First-principles data

DFT-HSE06 predicts that a Si vacancy near the interface of amorphous SiO2 on amorphous InGaZnO4 (1.8 Å into the amorphous SiO2 from interface 1) (remark: one site in one model; a metastable level; includes a wider rearrangement of the stack; this method missed its lab check) has a trap energy ET − EV for the 0/-1 transition, with respect to the a-InGaZnO4 valence band of 2.27 eV.

DFT-HSE06 gives near-interfacial O_i defect in an a-HfO2/a-InGaZnO4 stack (4.5 Å into the amorphous InGaZnO4 from interface 2, bonded to 2 O at charge +2, bonded to 1 In + 2 Zn at charge -2) (remark: one site in one model; not converged with the cell's size; this method missed its lab check) a trap energy ET − EV for the +1/0 transition, with respect to the a-InGaZnO4 valence band of 1.40 eV, an energy from the +1/0 transition level up to the amorphous InGaZnO4 CBM of 1.22 eV, a trap energy ET − EV for the +1/0 transition, with respect to the a-HfO2 valence band of 0.85 eV and an energy from the +1/0 transition level up to the amorphous HfO2 CBM of 4.70 eV.

DFT-r2SCAN predicts that an O vacancy with added N near the interface of amorphous Al2O3 on amorphous InGaZnO4 (6.6 Å into the amorphous InGaZnO4 from interface 2) (remark: one site in one model; a metastable level in HSE06; the glass itself may hold the carrier; the defect moves or rebonds away from this site; includes a wider rearrangement of the stack; an unsure charge correction; its depth differs with its charge; the same calculation in HSE06 missed its lab check) has a trap energy ET − EV for the +3/+2 transition, with respect to the a-InGaZnO4 valence band of 1.26 eV.